Compound & Space group & Case & Method & Remark & N(E) within ~0.4 eV of E$_{F}$ [states/eV per atom] \\
\hline
gallium monoselenide (GaSe) & #194 & (11-20) surface plane, 9.6 Å thick film & PBEsol & doubtful & 0.316 \\
6R-tantalum disulphide & #160 & neutral vacant S site (site 1 of 4), 24-atom host supercell & vdW-DF & - & 0.513 \\
hafnium tantalum titanium silicide Hf$_{3}$TaTi$_{4}$Si$_{8}$ & #6 & neutral Hf-on-Ti antisite (site 3 of 4), 32-atom host supercell & LAK & - & 0.346 \\
zirconium disilicide (ZrSi$_{2}$) & #70 & Si-site Ga, substituted fraction x = 1/24 & PBE & - & 0.382 \\
tungsten titanium nitride WTiN$_{2}$ & #164 & neutral vacant W site, 36-atom host supercell & PBEsol & - & 0.365 \\
ordered TiS$_{1.5}$Se$_{0.5}$ & #156 & neutral vacant S site (site 3 of 3), 24-atom host supercell & PBE+D3(BJ) & doubtful & 0.461 \\
La3Si2 & P4/mbm & - & PBEsol & - & 1.037 \\
calcium zinc antimonide CaZn$_{2}$Sb$_{2}$ & #164 & Zn-site In, substituted fraction x = 1/12 & r2SCAN+SOC & - & 0.122 \\